| Formula | Symmetry | Case | Theory | Remark | Result |
|---|---|---|---|---|---|
| MnInGaTe4 | I-4 | on the lattice of MgInGaTe4 | PBEsol | - | highest spin moment of any atom 4.275 μ_B |
| Cd2VO4 | C2/m | - | optB86b-vdW+U | - | highest spin moment of any atom 1.035 μ_B |
| V₃GaO₈ | Cm | -2.4% [010] uniaxial strain | mBEEF | - | highest spin moment of any atom 1.034 μ_B |
| Mn₂VO₄ | C2/m | cell parameters taken from Zn₂VO₄ | r2SCAN | - | highest spin moment of any atom 4.030 μ_B |
| TiTaO₄ | I4₁md | - | r2SCAN | - | highest spin moment of any atom 0.685 μ_B |
| Ca₂LaRuO₆ | P1̄ | - | r²SCAN+SOC | not the ground state | highest spin moment of any atom 2.109 μ_B; maximum absolute local orbital moment 0.022 μ_B |
| DyYV2O8 | I-4m2 | - | PBEsol | - | highest spin moment of any atom 4.866 μ_B; enthalpy of mixing ΔH_mix from the I41/amd end members YVO₄ and DyVO₄ -0.897 meV per atom |
| Gd2Si2O7 | C2/m | at 20 GPa | r2SCAN | - | highest spin moment of any atom 6.894 μ_B |
| InGeCrF₆ | P3 | -1.5% [112̄0] uniaxial strain | r²SCAN+rVV10 | doubtful | highest spin moment of any atom 2.511 μ_B; E_strain 0.617 meV per atom; σ (uniaxial, tension positive) -0.833 GPa |
| VF₂Cl₂ | P2/c | under an applied pressure of 4.5 GPa | HSE12 | - | highest spin moment of any atom 0.890 μ_B |
| Mg2Mn2SeTe3 | P-4m2 | - | optB88-vdW+SOC | not the ground state | highest spin moment of any atom 4.306 μ_B; maximum absolute local orbital moment 0.022 μ_B |
| NiSnF₆ | R3̄ | - | LDA | - | highest spin moment of any atom 1.677 μ_B |